Calculated properties

Calculations on SrMgZnTe (F-43m, no. 216) with r2SCAN+rVV10, from the optical spectrum yield a plasma energy of the free electrons of 3.86 eV.
Calculations on Mg6HfAlB4 (P-6m2, no. 187) with r2SCAN, from the optical spectrum yield a plasma energy of the free electrons of 5.31 eV.
With PBEsol, from the optical spectrum, we obtain for Pt2Ga2Sn (P-3m1, no. 164) (wavelength: 633, thickness: 10) a plasma energy of the free electrons of 7.14 eV.
With r2SCAN, from the optical spectrum, we obtain for PtInAl (P4/nmm) a plasma energy of the free electrons of 7.39 eV.
Calculations on MgCoB (Pnma) with r2SCAN, from the optical spectrum yield a plasma energy of the free electrons of 1.57 eV.
With r2SCAN, from the optical spectrum, we obtain for Pd3Se8 (R-3, no. 148) a plasma energy of the free electrons of 2.87 eV.
With r2SCAN+rVV10, from the optical spectrum, we obtain for Lu2MgCd3 (Pmm2, no. 25) a plasma energy of the free electrons of 5.47 eV.
With PBEsol, from the optical spectrum, we obtain for Li2ZnGa (F-43m, no. 216) (wavelength: 555, thickness: 10) a plasma energy of the free electrons of 7.31 eV.